Within r2SCAN+U, GaNiAgF6 [P-31c, No. 163] (calculated at 300 K) is found to have a median mean free path Λ of thermal energy carriers of 7.4 nm, a median group velocity v_g of the heat carriers of 1.8 km s⁻¹ and a median lifetime of heat-carrying phonons of 4.1 ps.
SrBaSi4O4N4 [P1, No. 1] was studied in r2SCAN, where its index of refraction (polarization at polar angle 74° from z, azimuth 161° from x) equals 1.805, its index of refraction (polarization at polar angle 57° from z, azimuth 60° from x) equals 1.846 and its index of refraction (polarization at polar angle 38° from z, azimuth −87° from x) equals 1.862.
Ag3CsS2 [C2/m, No. 12] was studied in HSE06, where its ion-clamped dielectric constant equals 5.79, its refr. index equals 2.41, its birefringence magnitude equals 0.284, its normal-incidence reflectance below the band gap equals 0.170 and its electronic contribution to the polarizability equals 21.5 Å³ per formula unit.
Within r2SCAN, Hf3Ge [P42/n] is found to have an average phonon frequency of the Hf atoms of 110 1/cm and an average phonon frequency of the Ge atoms of 194 1/cm.
Within r2SCAN, ZrCuNS [R-3m, No. 166] is found to have a specific isochoric heat capacity c_v at T = 298 K of 0.419 J/g·K.
SnAg2BaS4 [I222, No. 23] was studied in r2SCAN (remark: without LO-TO splitting), where its ω_max(Γ) equals 348 1/cm.
Within PBEsol+U, perovskite TiGdO3 is found to have an ion-clamped dielectric constant of 5.80, an ε_ion of 14.9, a refr. index of 2.41, a birefringence magnitude of 0.046, a normal-incidence reflectance below the band gap of 0.171 and an electronic contribution to the polarizability of 8.64 Å³ per formula unit.
Cr4GaAuS8 [F-43m, No. 216] was studied in r2SCAN and PBEsol+U, where its ε(0) equals 14.1.
RhBr3 [C2/m] was studied in r2SCAN with spin–orbit coupling (remark: The undoped crystal's own electrons and holes change the coefficient by 10 μV/K or more up to 10¹⁸ per cm³ at 900 K, and the second set's often at heavier doping and lower temperature too. Those values hang on the gap, and on giving electrons and holes the same relaxation time. r2SCAN usually makes a gap too narrow. HSE06 gives these bands a gap of 2.49 eV), where its thermopower of the undoped material at 900 K assuming DOS-proportional scattering equals -255 uV/K.
TiAl2MgO6 [R3, No. 146] was studied in r2SCAN, where its refractive index n_⊥ for polarisation normal to c equals 1.992 and its refractive index n_c (E ∥ c) equals 1.921.
Holes in HfZrS6 [Pm] was studied in HSE06 with spin–orbit coupling, where its Seebeck coefficient at 300 K and a carrier concentration of 1e+18 cm⁻³ equals 604 uV/K, its Seebeck coefficient at 300 K and a carrier concentration of 1e+19 cm⁻³ equals 406 uV/K, its Seebeck coefficient at 300 K and a carrier concentration of 1e+20 cm⁻³ equals 217 uV/K and its Seebeck coefficient at 300 K and a carrier concentration of 1e+21 cm⁻³ equals 67 uV/K.
Mobile electrons in SnBeAsP [I2_12_12_1, No. 24] was studied in r2SCAN with spin–orbit coupling (remark: The undoped crystal's own electrons and holes change the coefficient by 10 μV/K or more up to 10¹⁸ per cm³ at 900 K, and the second set's often at heavier doping and lower temperature too. Those values hang on the gap, and on giving electrons and holes the same relaxation time. r2SCAN usually makes a gap too narrow. HSE06 gives these bands a gap of 1.33 eV), where its max. power factor/τ (Seebeck magnitude ≥ 100 μV/K, T = 300 K) equals 7.0 ×10¹⁰ W/(m K² s) and its max. power factor/τ (Seebeck magnitude ≥ 100 μV/K, T = 600 K) equals 29 ×10¹⁰ W/(m K² s).